DFT results

Crystal  Space group  Functional  Result
Br2 Cl2 Cs2 In1 K1  #10  DFT (PBEsol)  polycrystalline shear modulus in the Voigt-Reuss-Hill approximation 6.65 GPa; E_VRH 17.54 GPa; highest Γ-point phonon frequency of the simulation cell 127.1 cm⁻¹; isotropic Poisson ratio (VRH) 0.318; isotropic aggregate V_P 2.650 km s⁻¹; transverse wave speed c_T in a polycrystalline solid 1.369 km s⁻¹
Yb2BiTe  R-3m  DFT (PBEsol)  polycrystalline shear modulus in the Voigt-Reuss-Hill approximation 21.55 GPa; E_VRH 55.54 GPa; elastic tensor component C11 68.71 GPa; elastic tensor component C12 26.95 GPa; elastic tensor component C13 34.54 GPa; elastic tensor component C33 64.15 GPa
Hg2Cd2Se2TeS  P1  DFT (PBEsol)  polycrystalline shear modulus in the Voigt-Reuss-Hill approximation 14.46 GPa; E_VRH 39.61 GPa; isotropic Poisson ratio (VRH) 0.369; isotropic aggregate V_P 3.208 km s⁻¹; transverse wave speed c_T in a polycrystalline solid 1.462 km s⁻¹; Debye characteristic temperature from elastic data 159.8 K
Ir10 Mo1 Ta1  #12  PET-OMat-S (machine-learned potential)  polycrystalline shear modulus in the Voigt-Reuss-Hill approximation 193.9 GPa; E_VRH 485.2 GPa; highest Γ-point phonon frequency of the simulation cell 212.5 cm⁻¹; energy relative to the composition-weighted average of MoIr5 and TaIr5 in their Cmmm forms 0.671 meV per atom; isotropic Poisson ratio (VRH) 0.251; isotropic aggregate V_P 5.328 km s⁻¹